Calculated properties

diamond cubic Si (Fd-3m), vacancy of Si next to interstitial O, charge -1, spin 1/2, about C2v symmetry, nucleus: Si with 4 Si at 2.36 to 2.37 Å, 3.97 Å from the atom with the most spin, mean of 2 alike; r2SCAN on HSE06 geometries (remark: rough, as it's sensitive to the k-mesh; the isotropic part lacks core polarization); isotropic ²⁹Si hyperfine parameter A_iso: -20.0 MHz; axial component b of the ²⁹Si hyperfine tensor (A∥ = a + 2b): -2.99 MHz
interstitial H in non-crystalline In-Zn oxide of metal ratio In:Zn = 1:2; HISS (remark: a learned potential made the glass; the activation energy is too high, to judge by measurements); standard deviation among samples of the long-range migration barrier measured from the deepest site, charge +1: 0.09 eV
low-density amorphous InGaZnO4 (5.24 g/cm³), O atom (bonded to 2 In and 1 Zn; 1.82 Å from the defect) at interstitial H (charge -1; as a hydroxyl; nearest metals Zn at 2.5 Å, In at 2.7 Å, In at 2.9 Å, Zn at 3.0 Å and In at 3.4 Å); r²SCAN (remark: not checked against measurements; a learned potential made the glass; the structure isn't a minimum in HSE06; it may ionize in a larger cell; metals trap two of the electrons, and in HSE06 such forms are almost never as stable as charge +1; without the cell's charged background, about 0.2 eV higher per unit of positive charge; with the core hole its sign may differ); O 1s binding energy shift in the initial-state approximation, relative to the O mean in the pristine film: -0.19 eV; initial-state ΔBE(O 1s) vs. the same atom without the defect: 0.08 eV
gas-phase reaction Co(triaz)2 → Co(triaz) + triaz, triaz: 1,3-diisopropyltriazenido; a collision-limit estimate on ωB97M(2)//PBE0-D3(BJ) (remark: not checked against measurements; a ground state's spin is unsure); upper limit of log10 k∞ (k∞ in s⁻¹) at 200 °C: -21.5; upper limit of log10 k∞ (k∞ in s⁻¹) at 300 °C: -14.3; upper limit of log10 k∞ (k∞ in s⁻¹) at 400 °C: -9.2
gas-phase reaction [GaMe2(NMe2)]2 → 2 GaMe2(NMe2); ωB97M(2)//PBE0-D3(BJ) (remark: not checked against measurements); ΔH_diss at 298 K: 191.3 kJ/mol
inward diffusion of S at the Si-terminated CoSi2(111) surface, 2.0 S atoms/nm², from its most stable site on the surface to that up to 2.58 Å deep; rev-vdW-DF2 (remark: not checked against measurements; the thin clean slab is slightly more stable with its upper planes slid; a lower route may have been missed; the saddle leads to a state with a displaced host atom); pre-exponential factor at 300 °C: 1.8e+12 s⁻¹
hexafluoroacetylacetone (enol) adsorbed on fluorinated β-Ga2O3(010), with 2.9 terminal F and 8.7 bridging F per nm², molecularly adsorbed at 0.73 per nm²; ωB97M-V//r2SCAN+rVV10 (remark: not checked against measurements; the surface is metastable, as it has a lower form); energy of adsorption, negative when adsorption is favorable: -1.50 eV
gas-phase dissociative ionization e⁻ + AlH2(iBu) → AlH(iBu) + H⁺ + 2 e⁻; CCSD(T)//ωB97X-D3(BJ) (remark: not checked against measurements); thermochemical threshold E_th(0 K): 17.20 eV